Simulation summary

Ga2Al4As5P [P3m1, no. 156] / HSE06 / calculated minimum direct energy gap 1.917 eV